Computed values

formula, symmetry, theory, result, expt.
cubic cadmium selenide, "F-43m, cubic", PET-OMAD-S (machine-learned potential), arithmetic mean of the Voigt and Reuss shear moduli 14.72 GPa; VRH Young's modulus 40.31 GPa; elastic stiffness c11 62.38 GPa; elastic stiffness c12 45.65 GPa; elastic stiffness c44 21.49 GPa; isotropic Poisson ratio (VRH) 0.369, "CdSe (F-43m): Young's modulus = 53 GPa (film, on GaSb (211)B substrate, nanoindentation); CdSe (P63mc): shear modulus = 15 GPa (polycrystal, 298 K), Poisson's ratio = 0.37"
ZnAl2Se4, I-4, PET-OMAD-S (machine-learned potential), arithmetic mean of the Voigt and Reuss shear moduli 26.73 GPa; VRH Young's modulus 65.95 GPa; elastic stiffness c11 61.18 GPa; elastic stiffness c12 27.73 GPa; elastic stiffness c13 31.49 GPa; elastic stiffness c33 68.96 GPa, -